Simulation summary

formula & symmetry & case & method & remark & result \\
\hline
Au3SnP7 (0 0 1) surface & No. 11 & 3 Au termination above 3 P & DFT (r2SCAN) & - & out-of-plane displacement of outer gold atoms (positive away from the slab centre) -0.42 angstrom \\
diopside-type CaMgGe2O6 & - & point defect V_Mg & r2SCAN with HSE06 band edges & further charges may be stable & zero-phonon energy for electron capture at a centre of charge -1 2.99 eV; relaxation energy for electron capture in charge state -1 1.15 eV; average phonon energy ⟨ħω⟩ for electron trapping at a defect of charge -1 64 meV; lower-bound estimate of the Huang–Rhys parameter S for electron trapping in charge state -1 17.9; classical energy barrier to non-radiative electron capture by the defect in charge state -1 0.73 eV; PL band maximum ħω_max for radiative capture of a CBM electron in charge state -1 1.84 eV \\
alpha-GaN & - & F_i–In_Ga complex & hybrid DFT (HSE06) & In_Ga–F_i can rearrange into a lower defect; F_i can rearrange into a lower defect & binding energy (EF at midgap, energy released on pairing) 0.24 eV; binding energy (EF at the CBM, energy released on pairing) 0.24 eV; binding energy (neutral pair from neutral constituents, energy released on pairing) 0.12 eV \\
SrRh2O4 (0 1 0) surface & No. 59 & half a plane of Sr termination above 2 O & DFT (r2SCAN) & - & electron work function 2.13 eV \\